Calculated properties

Ba3V2O8 (R-3m)
functional: r2SCAN
total magnetic moment per atom: 0.0 Bohr magnetons per atom

GaTlPAs (Pmm2)
functional: PET-MAD-S 1.6 (machine-learned potential)
wavenumber of the lowest-lying optical phonon at the Brillouin zone centre (negative if imaginary): 51.35 cm^-1